First-principles data

tetragonal Ba₄Sb₄Ti (P4₂/nmc, no. 137) / r2SCAN+rVV10 / distance to the convex hull: 17 meV per atom / cohesive energy per atom: 3.93 eV per atom / volumetric mass density: 4.98 g/cc / SOC-corrected formation energy: -1.156 eV per atom
monoclinic F₅NaW (C2/c, no. 15) / r2SCAN+U / magnetization M: 0.00 μB/atom